HSE06+SOC run on InN (F-43m, No. 216), electrons in the conduction band finished: thermoelectric power (TEP) at 600 K with doping of 1e+18 per cubic centimetre = -222 μV/K, thermoelectric power (TEP) at 600 K with doping of 1e+19 per cubic centimetre = -89 μV/K